Simulation summary

Co-Fe compound CoFe (Pm-3m), (110) surface plane, 9.9 Å thick layer / GGA-PBE (remark: doubtful: it includes the strain energy of another functional's geometry) / surface formation energy 2.3 J m⁻²
Al6P3SbAs2 (C2) / GGA-PBE / E_f -0.5 eV/atom
zinc-blende cadmium(II) selenide (F-43m), (110) surface plane, 6.6 Å thick layer / SevenNet-l3i5 (machine-learned potential) / surface formation energy 0.3 J m⁻²
Sr-Mg-Bi compound SrMg2Bi2 (P-3m1), (11-20) surface plane, 4.8 Å thick layer / GGA-PBE / surface formation energy 0.4 J m⁻²
SnGeSi2O8 (P1) / r2SCAN meta-GGA (remark: doubtful: it includes the strain energy of another functional's geometry) / E_f -2.3 eV/atom
B2Al3P4As (R3m), neutral B-on-Al antisite (site 3 of 3), 40-atom cell, from the pure elements / GGA-PBEsol / formation energy 0.6 eV
ordered Cd0.25Zn0.75S (P3m1), neutral point defect V_{Cd}, 32-site supercell / GGA-PBEsol / mean outward NN displacement Δr around the defect -0.209 angstrom / maximum atomic displacement in the host lattice 0.247 angstrom
InGaAlSb3 (indium gallium aluminum antimonide) (Pm) / r2SCAN meta-GGA / average distance between Sb and its 4 nearest neighbours 2.725 angstrom
CuAu-ordered AlInAs2 (P-4m2) / PET-MAD-S 1.6 (machine-learned potential) / bulk elastic modulus 63 GPa
Fe-Co compound FeCo2 (I4/mmm), (001) surface plane, 10.6 Å thick layer / GGA-PBEsol / net magnetization 2.0 μB/atom
Ga3AsSb2 (P3m1), (11-20) surface, 8.5 Å film / GGA-PBEsol / average nearest-neighbor distance 2.546 angstrom / film thickness (nucleus to nucleus) 7.150 angstrom / shortest interatomic distance 2.440 angstrom
Mo-Fe-Pt-Ni compound MoFePtNi (P4mm), (110) surface plane, 3.8 Å thick layer / GGA-PBE / average nearest-neighbor distance 2.455 angstrom / film thickness (nucleus to nucleus) 1.940 angstrom / shortest interatomic distance 2.359 angstrom
CaPd2Si2 (calcium palladium silicide) (I4/mmm), point defect As_{Si}, sublattice concentration 1/10 / SCAN (remark: doubtful: it includes the strain energy of another functional's geometry) / energy of substitution -0.1 eV
NaCl-type stannous selenide, neutral point defect V_{Se}, Sn-rich case, periodic cell with 32 atoms / vdW-DF-cx (remark: doubtful: it includes the strain energy of another functional's geometry) / formation energy 1.7 eV
Ca3ZnCu2O6 (calcium zinc copper oxide) (P2/m), neutral point defect H_{i}, 24-atom supercell, referenced to the pure elements / GGA-PBE / formation energy 0.1 eV
GaB2N2As (Cm), (010) surface plane, 9.1 Å thick layer / PBE0@PBE (remark: doubtful: the cells may differ in a second way, such as a distortion that only some of them made, so their differences needn't come from the stated change) / EA 3.1 eV
Zr2TiC3 (Immm), (001) surface, 14.6 Å film / GGA-PBEsol / density of states within about 0.2 eV of the Fermi energy 0.284 states/eV per atom
GaAl3PAs3 (Amm2) / GGA-PBE / V/N 23 Å³/atom
dinickel orthosilicate spinel, point defect Sb_{Si}, sublattice concentration 1/4 / GGA-PBEsol / energy of substitution 4.9 eV
InI (Cmcm), (100) surface, 9.5 Å film / GGA-PBEsol / EA 3.7 eV
TaPtSe4 (tantalum platinum selenide) (P-3m1), neutral point defect Pt_{i}, 24-site supercell / optB88-vdW / density of states within about 0.4 eV of the Fermi energy 0.414 states/eV per atom
ordered Al0.5Ga0.5As (Cm), (010) surface plane, 6.0 Å thick layer / optB88-vdW (remark: doubtful: it includes the strain energy of another functional's geometry) / surface formation energy 0.8 J m⁻²
RbO (rubidium oxide) (Immm), (100) surface plane, 6.2 Å thick layer / WC (remark: doubtful: it includes the strain energy of another functional's geometry) / surface formation energy 0.4 J m⁻²
HfVO4 (F222) / GGA-PBEsol / V/N 12 Å³/atom